Calculated properties

| crystal | system | method | remark | result |
|---|---|---|---|---|
| unsupported 3-cation-layer (001) slab cleaved from ferroelectric o-ZrO₂ (Pca21) | polar axis c, bare, faces named by its polarization as cut | r2SCAN+rVV10 | not checked against measurements; the film left that phase as it relaxed, and what it became depends on the search | mean metal–ligand bond distance ⟨d⟩ in metal layer 1 numbered from the positive polar face 2.047 Å; mean metal–ligand bond distance ⟨d⟩ in metal layer 2 numbered from the positive polar face 2.079 Å; mean metal–ligand bond distance ⟨d⟩ in metal layer 3 numbered from the positive polar face 2.047 Å |
| free-standing β-Ga₂O₃ (010) slab (C2/m phase) with 10 cation layers | indexed on a 12.2 × 3.0 × 5.8 Å cell, with 3 × (O replaced by NH) on each face per 69 Å² cell | r2SCAN+rVV10 | not checked against measurements | average bond length in cation layer 1 from the surface (averaged over both surfaces) 1.873 Å; average bond length in cation layer 2 from the surface (averaged over both surfaces) 1.937 Å; average bond length in cation layer 3 from the surface (averaged over both surfaces) 1.932 Å; average bond length in cation layer 4 from the surface (averaged over both surfaces) 1.930 Å; average bond length in cation layer 5 from the surface (averaged over both surfaces) 1.929 Å |
| vacuum-separated Hf₀.₅Zr₀.₅O₂ (1̄01) slab containing 8 cation layers and constructed from the monoclinic structure (space group P21/c) | Hf and Zr in alternate planes, with 3 HF taken up on each face per 35 Å² cell | r2SCAN+rVV10 | not checked against measurements | average bond length in cation layer 1 from the surface (averaged over both surfaces) 2.107 Å; average bond length in cation layer 2 from the surface (averaged over both surfaces) 2.138 Å; average bond length in cation layer 3 from the surface (averaged over both surfaces) 2.135 Å; average bond length in cation layer 4 from the surface (averaged over both surfaces) 2.135 Å |
| unsupported 8-cation-layer (101) slab cleaved from ferroelectric o-HfO₂ (Pca21) | polar axis c, 1×2 cell, with 3 × (F⁻ added on the positive face and O replaced by F on the negative face) per 73 Å² cell | r2SCAN+rVV10 | not checked against measurements | mean metal–ligand bond distance ⟨d⟩ in metal layer 1 numbered from the positive polar face 2.055 Å; mean metal–ligand bond distance ⟨d⟩ in metal layer 2 numbered from the positive polar face 2.140 Å; mean metal–ligand bond distance ⟨d⟩ in metal layer 3 numbered from the positive polar face 2.135 Å; mean metal–ligand bond distance ⟨d⟩ in metal layer 4 numbered from the positive polar face 2.143 Å; mean metal–ligand bond distance ⟨d⟩ in metal layer 5 numbered from the positive polar face 2.130 Å; mean metal–ligand bond distance ⟨d⟩ in metal layer 6 numbered from the positive polar face 2.126 Å |
| unsupported ultrathin film of rutile-phase TiO₂ (P42/mnm) consisting of 4 cation planes parallel to (110) | 2×1 cell, with 1 NH3 taken up on each face per 38 Å² cell | r2SCAN+rVV10 | not checked against measurements | average bond length in cation layer 1 from the surface (averaged over both surfaces) 1.933 Å; average bond length in cation layer 2 from the surface (averaged over both surfaces) 1.943 Å |
| (0001) slab in vacuum with 2 cation layers cleaved from bulk wurtzite AlN (space group P6_3mc) | 2×2 cell, with 1 × (N³⁻ added on the positive face and N³⁻ taken off on the negative face) per 33 Å² cell, faces named by its polarization as cut | r2SCAN+rVV10 | not checked against measurements; the film left that phase as it relaxed, and what it became depends on the search; the phase may yet survive in DFT | mean metal–ligand bond distance ⟨d⟩ in metal layer 1 numbered from the positive polar face 1.901 Å; mean metal–ligand bond distance ⟨d⟩ in metal layer 2 numbered from the positive polar face 1.830 Å |
| free-standing (011̄2)-cut membrane of corundum-structured Al₂O₃ (R3̄c) comprising 8 cationic layers | indexed on a 4.8 × 4.8 × 13.0 Å cell, with 3 H2O taken up on each face per 24 Å² cell | r2SCAN+rVV10 | not checked against measurements | average bond length in cation layer 1 from the surface (averaged over both surfaces) 1.894 Å; average bond length in cation layer 2 from the surface (averaged over both surfaces) 1.899 Å; average bond length in cation layer 3 from the surface (averaged over both surfaces) 1.897 Å; average bond length in cation layer 4 from the surface (averaged over both surfaces) 1.899 Å |
| freestanding MgO thin film with (100) surfaces and 8 cation layers derived from the Fm-3m rocksalt structure | 2×2 cell, with 1 × (O replaced by 2 Cl) on each face per 35 Å² cell | r2SCAN+rVV10 | not checked against measurements | average bond length in cation layer 1 from the surface (averaged over both surfaces) 2.192 Å; average bond length in cation layer 2 from the surface (averaged over both surfaces) 2.080 Å; average bond length in cation layer 3 from the surface (averaged over both surfaces) 2.097 Å; average bond length in cation layer 4 from the surface (averaged over both surfaces) 2.093 Å |